1. ordered Ga0.8Al0.2P0.2Sb0.8 (space group Cm): LDA calculated band gap 0.35 eV
2. ordered NbWS0.5Se3.5 (space group P3m1), at 2 GPa: LDA calculated band gap 0.00 eV